We ran a mean-field microkinetic model on RPBE//rev-vdW-DF2 (worse than guessing on published processes) on NiAl thermal ALD on Al/Ni-terminated NiAl(110) using sequential Ni(PF3)4, Al(N(CH3)2)3 and H2 pulses (doses: 10 Pa for 2 s then 100 Pa for 10 s then 100 Pa for 10 s, with 5 s purges) (remark: this model missed its lab check; no growth of NiAl, with solid C favoured; that may be false, as this functional puts deposition too far uphill) and found that its net GPC (Al, 200 °C) is 0.00 atoms/nm² and its net GPC (Ni, 200 °C) is 0.00 atoms/nm².